MoSeTe [P-3m1], neutral antisite Te on the Se sublattice, +1.2% biaxial strain in the (0001) plane of the ordered structure, 24-atom supercell, referenced to the pure elements | DFT-LDA | E_form 0.51 eV